Calculated properties

formula, symmetry, system, theory, electron affinity [eV]
InCl (100), Cmcm, 8.6 Å thick film, LDA, 3.75